Formula; Symmetry; System; Theory; Work function [eV]
Sr₂Pd₆Ge (strontium palladium germanide); No. 12; (110) surface; DFT (r2SCAN); 2.92
MgPtIn; Pnma; (013) surface; r2SCAN+rVV10; 4.32
Co-In compound Co₃In₂; No. 166; (101̄1) surface; DFT (r2SCAN); 4.48
orthorhombic Pt₃Si; -; (011) surface; DFT (r2SCAN); 5.37
pyrite-type PdSb₂; -; (100) surface; DFT (r2SCAN); 4.57
Ca3YPt4; I4/mmm; (116) surface; DFT (r2SCAN); 2.83
TiNi6Ge; P4/mmm; (113) surface, no spin; DFT (r2SCAN); 4.75
InP₃ (indium phosphide); No. 166; (0001) surface; RPBE; 5.09
Fe-Ni compound FeNi₂; No. 71; (013) surface; DFT (r2SCAN); 4.94
MoCoP₂ (molybdenum cobalt phosphide); No. 194; (101̄4) surface, treated as non-magnetic; DFT (r2SCAN); 4.98
Zr-Zn-Al compound ZrZnAl₂; No. 123; (101) surface; r2SCAN+rVV10; 4.07
Hf2OsRh; Fm-3m; (111) surface; DFT (r2SCAN); 3.70
YNiZn; Pnma; (101) surface, no spin; DFT (r2SCAN); 3.14
Pd-Cu compound Pd₄Cu₃; No. 12; (310) surface; DFT (r2SCAN); 4.86
Ca-Rh-Sn compound Ca₃Rh₄Sn₄; No. 217; (110) surface; DFT (r2SCAN); 3.45
Mn-Ni compound Mn₂₄Ni₅; No. 5; (001) surface; DFT (r2SCAN); 3.63
Mn5Ga2Al; I4/mmm; (112) surface; DFT (r2SCAN); 4.24
GeNbTe₆; No. 12; (201̄) surface; r2SCAN+D4; 4.26
Ti3SnC2 MAX phase; P63/mmc; (10-10) surface; DFT (r2SCAN); 3.90
B19 VPt; -; (100) surface; DFT (r2SCAN); 4.62
CuRhTe₄ (copper rhodium telluride); No. 10; (100) surface; DFT (r2SCAN); 5.16
L12 Pt₃In; -; (110) surface; DFT (r2SCAN); 4.72
HfVGe (hafnium vanadium germanide); No. 139; (001) surface; DFT (PBEsol); 3.23
La3Ni6Al2; Im-3m; (211) surface; DFT (r2SCAN); 2.58
Cu-Ga compound Cu₃Ga; No. 194; (0001) surface; DFT (r2SCAN); 4.88
YCo2Si2; I4/mmm; (001) surface, no spin; DFT (r2SCAN); 2.71
Ta-Mn-Pt compound TaMnPt₂; No. 123; (102) surface; DFT (r2SCAN); 4.76
Y₄SiC₂; No. 63; (130) surface; r2SCAN+rVV10; 3.27
Ni₇Si₃ (nickel silicide); No. 12; (510) surface, treated as non-magnetic; DFT (r2SCAN); 5.06
GdZn; Pm-3m; (111) surface; DFT (r2SCAN); 3.29
Tb-Hf-Al compound Tb₂HfAl₉; No. 123; (110) surface; DFT (r2SCAN); 3.79
Zr₄CuSi (zirconium copper silicide); No. 124; (111) surface; DFT (r2SCAN); 3.68